Simulation summary

Ga atom dissolved interstitially in amorphous Al2O3, charge +2, Fermi level at mid-gap, mean over cells' lowest sites by r2SCAN+rVV10 on r2SCAN geometries (remark: not checked against measurements; a learned potential made the glass) → solution energy relative to bulk Ga 1.43 eV, solution energy relative to an isolated Ga atom -1.60 eV
TiNBr* → TiBr* + N* on TiN(100) (N/Ti-terminated) by r2SCAN+rVV10//rev-vdW-DF2 (remark: this method puts whole depositions too far uphill) → ΔE_r (each adsorbed species calculated separately) 3.13 eV
vacancy-compensated Ba-doped Pca2₁ HfO2, Ba on 3.12% of cation sites and vacancies on 1.56% of O sites, (001) film at +1% biaxial strain, one quasi-random Hf31BaO63 cell by r2SCAN+rVV10 → mass density 10.224 g/cm^3, effective polar phonon frequency 292 cm-1
monoclinic zirconium oxide [P2_1/c], C(O)-C(O) associate, in its lowest form at each charge by DD-r2SCAN (remark: not checked against measurements) → lowest principal value of the elastic dipole tensor for q = +2, E_F = E_VBM (positive = expansive) 1.2 eV, median eigenvalue of P_ij for q = +2 and E_F = E_v (positive = lattice expansion) 2.3 eV, highest principal component of the elastic dipole tensor, P_max (charge state +2, Fermi level at the valence band maximum, positive for expansion of the host) 9.5 eV
bare Mo(110), inhibitor layer of pinacolborane (bound by HBpin → BC6H12O2* + ½ H2), 1.54 nm² cell by RPBE//r2SCAN+rVV10 (remark: r2SCAN+rVV10 missed its lab check on layers' densities and losses; its electronic state is in doubt; this form may be reached only by further steps) → incremental reaction energy per molecule from 2.6 to 3.3 molecules per nm² 7.14 eV
non-crystalline InGaZnO4, O atom (neighbours Ga at 1.87 Å (which has 3 O), Zn at 1.98 Å (4 O), Zn at 2.01 Å (4 O), Zn at 2.11 Å (6 O); 2.68 Å from the defect) at an O vacancy (charge +1; the missing O was bonded to 1 In, 1 Ga and 1 Zn; nearest metals Ga at 1.7 Å, Zn at 2.1 Å, In at 2.2 Å, Zn at 2.8 Å and Zn at 3.0 Å) by HSE06 on r2SCAN geometries (remark: a learned potential made the glass; this form is never the stable one in HSE06) → N_s↑ − N_s↓ in the atom's PAW sphere 0.004 electrons, p-electron spin moment of the atom within its PAW sphere 0.047 electrons
reaction AlH(acac)* → Al(acac)* + H* on Al/Rh-terminated RhAl(110), acac: acetylacetonate by rev-vdW-DF2 (remark: an earlier saddle may be higher) → d(Al–H) at the transition state for the bond being cleaved 2.58 Å, rigid-slab imaginary frequency at the first-order saddle point, given as a positive number 230 cm-1, net charge on the adsorbate at the saddle point (Bader partitioning) 0.88 e, zero-point energy correction to the forward activation energy -0.05 eV
amorphous 5:1:3 indium-gallium-zinc oxide, In atom (bonded to 6 O at 2.09 to 2.37 Å), defect-free, quenched sample 4 by HSE06 on r2SCAN geometries (remark: such values missed their lab check, which had only other elements; a learned potential made the glass) → quadrupole coupling constant C_Q of ¹¹⁵In 242 MHz
acetylacetone (enol) adsorbed on α-cristobalite SiO2(101) with 4.9 F per nm², coverage 0.61 per nm², intact by rev-vdW-DF2//r2SCAN+rVV10 (remark: not checked against measurements) → E_ads (negative for stable adsorption) -0.47 eV
α-aluminium oxide, Al(i) center, charge +2, spin 1/2, about C3 symmetry, nucleus: Al with 6 O at 1.91 to 1.99 Å and 1 Al at 2.25 Å, part of the defect, 2.25 Å from the atom with the most spin by DD-PBE0 on HSE06 geometries (remark: this charge is never the stable one) → ²⁷Al quadrupolar coupling constant -13.0 MHz, integrated spin magnetization in the atom's Voronoi volume 0.201 electrons
gaseous Ta(OH)2, name: dihydroxotantalum by ωB97M-V without VV10//ωB97X-D3(BJ) (remark: a ground state's spin is unsure) → dipole moment μ 0.03 D
Al8Mo3 [C2/m], Al vacancy, the 4i Al site whose nearest neighbor is Mo at 2.55 Å, cell with β = 101° by r2SCAN + defect scattering theory (remark: not checked against measurements; only the initial slope, as a whole at.% may add far less; may not be converged with the cell's size) → orientationally averaged specific residual resistivity (dilute limit) 3610 μΩ cm per at.%, dilute-limit defect resistivity per at.% for current along a 3100 μΩ cm per at.%, dρ_0,b/dc (c → 0) 5340 μΩ cm per at.%, c-axis residual resistivity per atomic percent in the dilute limit 2700 μΩ cm per at.%
wz-AlN with a cation-site Sc concentration of 33.3%, (0001) film at 0% biaxial strain, one quasi-random Al32Sc16N48 cell by DFT-LDA (remark: not checked against measurements) → longitudinal wave velocity along the c axis at constant electric displacement 8.54 km s⁻¹
interstitial H near the interface of amorphous Al2O3 on amorphous SiO2, 0.3 Å into the amorphous SiO2 from interface 2, bonded to 1 O at charge +1, bonded to 1 Al at charge -1 by TASK (remark: one site in one model; a lower state of another sort isn't counted; the H stays a proton, with its electrons on the stack's own atoms; its depth differs with its charge; the same calculation in HSE06 missed its lab check) → effective correlation energy U_eff at charge state 0 -2.22 eV
ionizing collision of an electron with a free SiHFClBr molecule producing SiFClBr + H⁺ + 2e by ωB97M-V//ωB97X-D3(BJ) (remark: not checked against measurements) → thermochemical threshold at 0 K 17.42 eV
polar dissociation of an isolated CoHCl molecule to CoH⁺ and Cl⁻ by electron impact by CCSD(T)//ωB97X-D3(BJ) (remark: not checked against measurements) → thermochemical threshold at 0 K 8.49 eV
non-crystalline Ga2O3, Ga atom (neighbours O at 1.82, 1.87, 1.87 and 1.89 Å; nearest metal Ga at 2.82 Å; 2.04 Å from the defect) at an O vacancy (charge +1; the missing O was bonded to 3 Ga; nearest metals Ga at 1.9 Å, Ga at 2.0 Å, Ga at 2.2 Å, Ga at 3.1 Å and Ga at 3.3 Å) by r2SCAN meta-GGA (remark: not checked against measurements; a learned potential made the glass; this method's Ga and In couplings were 30 to 70% too small in two measured radicals; the isotropic part lacks core polarization; this form is never the stable one in HSE06) → isotropic ⁶⁹Ga hyperfine interaction A_iso 157 MHz, smallest-magnitude principal value of the ⁶⁹Ga hyperfine tensor 148 MHz, principal value of A(⁶⁹Ga) with the second-largest magnitude 149 MHz, principal ⁶⁹Ga HFCC (largest in magnitude) 174 MHz
substrate-free 1L 2H-WS2 containing an intralayer B interstitial by r2SCAN+rVV10 (remark: the same atoms are lower as another defect; such values missed their lab check) → (0/+1) CTL above the VBM 1.06 eV, donor ionization energy (0/+1) 0.91 eV, Fermi-level position of the +1/0 charge-state transition, with the vacuum level as zero -4.89 eV, acceptor ionization energy (-1/0) 1.53 eV, (-1/0) CTL below the CBM 0.44 eV, Fermi-level position of the 0/-1 charge-state transition, with the vacuum level as zero -4.42 eV
amorphous 1:1:4 indium-gallium-zinc oxide, O atom (bonded to 1 Ga and 3 Zn; 3.36 Å from the defect) at interstitial H (charge -1; as H on metal; nearest metals Zn at 1.7 Å, Zn at 1.8 Å, Zn at 2.2 Å, Zn at 2.7 Å and Zn at 2.9 Å) by r2SCAN meta-GGA (remark: such values missed their lab check; a learned potential made the glass; usually not the lowest form at this charge) → nuclear quadrupole coupling constant C_Q of ¹⁷O 2.76 MHz, asymmetry η_Q of the quadrupole coupling tensor 0.48
(111)-oriented polar orthorhombic Hf0.5Zr0.5O2 (space group Pca2_1) between short-circuited (0001)-oriented ruthenium electrodes, 6 cation planes thick, ordered alloy, hcp Ru strained to fit the film, abrupt single-domain model, polarization counted from cubic fluorite, with 1/2 O removed and 1/2 N added for each outermost cation at its top interface, polarized away from the top interface, at the interface that the polarization points toward by r2SCAN+rVV10 (remark: not checked against measurements) → out-of-plane separation Δz between the film's outermost cations and the electrode's terminating plane 2.79 Å, buckling of the interfacial electrode plane 0.16 Å, area-normalized Bader charge of the adjacent half-electrode -0.83 e/nm², Bader atomic charge averaged over the film's outermost O atoms -1.27 e, maximum protrusion of film oxygen beyond the film's outermost cations 0.78 Å
the reaction cyclo[CCHCH2CHCHCHCHCH]* + O* → cyclo[CCCH2CHCHCHCHCH]* + OH* on Cu(111) by harmonic transition-state theory on r2SCAN+rVV10//rev-vdW-DF2 (remark: the same calculation in rev-vdW-DF2 missed its lab check on barriers) → log10 of the forward rate constant in s⁻¹ at 200 °C, per site at unit coverages 5.6, log10 of the forward rate constant in s⁻¹ at 300 °C, per site at unit coverages 7.0, log10 of the forward rate constant in s⁻¹ at 400 °C, per site at unit coverages 7.9, log10 of the reverse reaction rate per site in s⁻¹ at unit coverages and 300 °C 3.4
RuF4 adsorbed on the Al-terminated (100) face of RuAl after preadsorption of 5.6 CH3 species per nm², 1.07 nm² cell by r2SCAN+rVV10//rev-vdW-DF2 (remark: the same calculation in rev-vdW-DF2 missed its lab check on clean surfaces; the layer rearranges into a higher form than its reference, and a lower one may exist) → adsorption energy (negative values indicate binding) -7.23 eV, adsorption energy difference from the bare surface (positive if weaker) 1.26 eV
(0001)-oriented β-Si3N4 covered by OH and NH species at respective areal densities of 6.0 and 6.0 per nm², etch step (*N)SiF3 + HF(g) + NH3(g) → *NH + NH3(g) + SiF4(g) (HF breaking the last Si-N back bond, with NH3 as the proton's relay; once the site has reacted with 2 HF), 1.50 nm² cell by HSE06-D3(BJ)//r2SCAN+rVV10 with a ωB97M-V cluster correction (remark: r2SCAN+rVV10 missed its lab check on barriers; a lower adsorbed state, with the proton already passed, may exist; a proton is already shared or passed in the adsorbed state; the surface is metastable, as it has a lower form) → E(TS) − E(adsorbed reactants) 1.28 eV
amorphous 2:1:2 indium-gallium-zinc oxide, Ga atom (bonded to 5 O; to 4 O without the defect; 2.40 Å from the defect) at interstitial H (charge -1; as a hydroxyl; nearest metals Ga at 2.4 Å, Zn at 2.4 Å, Zn at 2.6 Å, Zn at 2.7 Å and Zn at 2.9 Å) by HSE06 on r2SCAN geometries (remark: such values missed their lab check; a learned potential made the glass; metals trap two of the electrons, and in HSE06 such forms are almost never as stable as charge +1; includes a lasting rearrangement of the glass) → ⁷¹Ga quadrupolar coupling constant C_Q 10.9 MHz